Computed values

1. rutile SnO2 (P42/mnm): DFT (r2SCAN) (remark: doubtful: two programs disagree under PBEsol) Im(ñ) at 193 nm 0.465
2. YbH₂O₂Cl (P2₁/m), substitutional fluorine on the chlorine site (F_Cl), 1 out of 4: DFT (r2SCAN) unit-cell edge length a 6.205 Å, length of lattice vector b 3.487 Å, unit-cell edge length c 6.621 Å, average bond length at the dopant site (3 nearest neighbors) 2.358 Å, atomic volume change ΔΩ/Ω_0 -1.278 %